formula	space group	case	functional	remark	mean electron effective mass [electron masses]	measured
triclinic AlAgP2SeS5	P1	-	HSE06+D3	-	0.36	-
rhombohedral Lu2Se3	R-3m	-	rev-vdW-DF2	-	0.44	-
orthorhombic ordered InP0.875As0.125	Fmm2	-	MGGAC	-	0.11	-
tetragonal ordered Mg0.5Zn0.5O	I-42d	-	LAK	-	0.31	-
Mg3Cd2HgSe6	P3m1	-	LDA	-	0.09	-
monoclinic ordered PbMg0.5Zn0.5S2	Pm	-	PBEsol	-	0.56	-
orthorhombic Li2O	Pnma	[001] axis strained uniaxially by -1.5%	PBEsol	doubtful: the differences between the cells may be largely numerical noise or rounding	0.80	-
B-Ta2O5	C2/c	-	r2SCAN	-	1.98	-
tetragonal ordered Ba0.5Sr0.5TiO3	P4/mmm	using the BaSrZr2O6 cell parameters	PBEsol	doubtful	0.65	-
monoclinic CaOF	C2/m	biaxially strained by +1.2% in the (001) plane	PBEsol+D3(BJ)-ATM	-	1.32	-
ordered SnSe0.5Te0.5	-	two-dimensional structure	rMS-RPBEl	doubtful	0.11	-
rhombohedral LaBaPSe	R3m	using the SrLaPSe cell parameters	PBEsol+D3(BJ)	-	0.30	-
BaCaGeS4	P21/m	-1% uniaxial strain along [100]	PBEsol	-	0.71	-
rhombohedral RhCsS2	R-3m	-	LDA	-	0.35	-
monoclinic ordered YGa0.5Al0.5N2	C2/m	[010] axis strained uniaxially by +0.5%	PBEsol	doubtful	0.36	-
rhombohedral Al2MgGeO6	R-3	-	PBEsol	-	0.41	-
tetragonal Pb2TiBaO6	P4mm	-	PBEsol	-	0.25	-
tetragonal ordered Sr0.5Ba0.5HfO3	P4/mmm	-	PBEsol	-	0.46	-
monoclinic C3H9ClSi	P21/m	at a pressure of 8 GPa	r2SCAN+D3(BJ)-ATM	-	1.11	-
tetragonal Ca3PClBr2	P4/mmm	-	HSE06	-	0.41	-
hexagonal InS	P63/mmc	at a pressure of 4 GPa	HSE06+D3	-	0.18	InS (orthorhombic, Pnnm) at ambient pressure: electron mass = 0.4 m_e
InScZnO4	R3m	+1% biaxial strain in the (0001) plane	revTPSS	-	0.25	-
tetragonal GeS2	I-42d	biaxially strained by +2% in the (100) plane	PBEsol+D3(BJ)	-	0.61	-
orthorhombic ordered Mg0.4Cd0.4Zn0.2Se	Imm2	-	PBEsol	-	0.12	-
hexagonal AlScLa2O6	P-6m2	-	r2SCAN	-	0.59	-
monoclinic C6H14N2	P21/c	+2.25% (001) biaxial strain, out-of-plane dimension fixed	rVV10	-	1.33	-
Li2CdSiS2Se2	Cc	+1.5% biaxial strain in the (001) plane	PBEsol	-	0.22	-
triclinic C6H8B2O4	P-1	biaxially strained by -1.2% in the (010) plane	N12-SX	-	1.88	-
tetragonal SO3	P-421c	at a pressure of 3 GPa	r2SCAN+rVV10	-	0.72	-
triclinic C6H6N2O2Te	P-1	at a pressure of 1.5 GPa	HSE06+D3(BJ)	-	2.30	-
monoclinic C24H16	P21	at a pressure of 8 GPa	non-SCC DFTB+LJ (tight binding)	-	5.10	-
tetragonal TaLaO4	P-4m2	-	r2SCAN	-	0.85	-